At the HSE06 level, a neutral Ge interstitial in Mg4BaGe2Si [P4/mmm, No. 123] (pure-element reservoirs, 32-atom supercell) (remark: doubtful: it includes the strain energy of another functional's geometry) shows a formation energy of 1.50 eV.
According to LDA, SnGaTe [R-3m, No. 166] has a bulk modulus B of 33 GPa.
According to r²SCAN, Ag10TiHf [I4/mmm, No. 139] has an E_f of 0.04 eV/atom.
At the PBEsol level, the (100) surface of NbRh5 [Cmmm] (7.7 Å film) shows an E_vac − EF of 4.86 eV.
At the vdW-DF2 level, I replacing Te in Pt2VSe4Te2 [C2/m, No. 12] (1-in-6 replacement) (remark: doubtful: it includes the strain energy of another functional's geometry) shows an energy of substitution of -0.37 eV.
At the PBEsol level, Fe substituting for Pd in PdTe2 [P-3m1] (1 in 9) shows an energy of substitution of 0.66 eV.
At the r²SCAN level, Cl substituting for S in Mg4STe3 [Pmn21] (1 in 4) shows a lattice parameter a of 8.931 Å, a b lattice parameter of 7.697 Å, a unit-cell edge length c of 7.236 Å, an avg. dopant–NN distance (4 neighbors) of 2.648 Å and a change in average atomic volume of 1.476 %.
At the HSE06 level, the (11-20) surface of CrAlF6 [R-3] (7.4 Å film) shows a calculated energy band gap of 4.42 eV.